DFT results

At the PBEsol level, sphalerite ZnSe (remark: doubtful) shows an average ε_∞ of 7.429 and an orientationally averaged refractive index in the long-wavelength limit of 2.726. When ZnSe (F-43m) is measured, the electronic permittivity is 5.7 and the refractive index is 2.4 (mean value).
At the PBEsol level, Co2AsSb [Cm] shows an E_form of -0.25 eV per atom.